crystal & symmetry & case & method & remark & yttrium-89 principal hyperfine coupling closest to zero [MHz] & intermediate-magnitude principal value of the ⁸⁹Y hyperfine tensor [MHz] & ⁸⁹Y hyperfine A-tensor eigenvalue of largest magnitude [MHz] \\
\hline
cubic yttria & Ia-3 & Ge-Ge pair (GeY–GeY), charge +1, spin 1/2, on the Y site with 6 O at a mean 2.28 Å and the Y site with 6 O at a mean 2.28 Å, about C1 symmetry, nucleus: Y with 6 O at 2.22 to 2.48 Å, 3.69 Å from the atom with the most spin & HSE06 & this charge is never the stable one; the isotropic part lacks core polarization & -6.47 & -6.52 & -8.67 \\
zircon-type ZrSiO4 & - & Y dopant on a Zr site (YZr), charge +1, spin 1, about C1 symmetry, nucleus: Y with 8 O at 2.20 to 2.61 Å, part of the defect, 2.61 Å from the atom with the most spin & HSE06 & the isotropic part lacks core polarization & 0.53 & 1.20 & 2.33 \\
HfZrO4 & Pc & W on Hf's site next to Y on Hf's site, polar orthorhombic phase, Hf and Zr in alternate (001) planes, charge -1, spin 1, about C1 symmetry, nucleus: Y with 7 O at 2.16 to 2.35 Å, part of the defect, 3.51 Å from the atom with the most spin & HSE06 & hardly checked against measurements for such a metal; the isotropic part lacks core polarization & -1.70 & -1.86 & -2.31 \\